Computed values

Formula & Symmetry & System & Theory & Remark & Result \\
\hline
Zr3Si5C8 & P3m1 & - & PET-OMat-S (machine-learned potential) & - & bulk modulus 165 GPa \\
monoclinic Sn₄PbHgSe₆ & C2/m & - & MS-B86bl & - & volume 27 Å³ per atom \\
monoclinic La₂Cu₂Au₃ & C2/m & at a pressure of 1 GPa & SG4 & - & density of states within about 0.2 eV of the Fermi level 0.605 states/eV per atom \\
orthorhombic Ba₂ScBiSn₂O₉ & Cmmm & - & HSE06 & - & calculated band gap 3.4 eV \\
rhombohedral CrB₃ & R-3m & lattice fixed to that of MoB₃ & r2SCAN & - & mean distance to the nearest neighbour 1.869 Å; mean distance from the Cr site to its 12 nearest neighbours 2.332 Å \\
monoclinic Ge₄H₈N₂S₂ & C2/c & - & rVV10 & - & mean electron mass 0.60 electron masses \\
huanzalaite (MgWO₄) & - & +1% biaxial strain parallel to (001) & HSE06 & - & longest distance from W to its first shell of neighbours 2.136 Å; strain normal to the (001) plane -0.637 % \\
tetragonal SrPbMo₂O₈ & I-4 & - & MACE-MPA-0 (machine-learned potential) & - & lowest optical phonon at the zone centre (negative if imaginary) 46.37 cm⁻¹ \\
tetragonal LaGa₂Sb & P4/mmm & - & TM & - & density of states within about 0.2 eV of the Fermi level 0.402 states/eV per atom \\
trigonal Ga₂Al₂As₃Sb & P3m1 & - & PBEsol & without LO-TO splitting & top optical phonon 356 cm⁻¹ \\
orthorhombic TaAg & Cmme & - & r2SCAN & - & volume 18 Å³ per atom \\
rhombohedral Cd₇S₅SeTe & R3m & - & MACE-MPA-0 (machine-learned potential) & - & bulk modulus 62 GPa \\
monoclinic AgSe₂O₅ & C2/c & -3% biaxial strain parallel to (001) & optPBE-vdW & - & volume 16 Å³ per atom \\
CaMoF6 & R-3m & - & r2SCAN & - & density 4.082 g/cm³; mean distance to the nearest neighbour 2.026 Å; lattice constant a 7.035 Å; lattice constant c 7.119 Å; mean distance from the Ca site to its 12 nearest neighbours 2.668 Å \\
tetragonal Pd₆NiBi & P4/mmm & - & LDA (VWN) & - & net moment 0.1 μB per atom \\
hexagonal ZnSnSSe & P6₃mc & -0.5% biaxial strain parallel to (0001) & MS-PBEl & - & hole mass (harmonic mean over directions) 0.633 m_e \\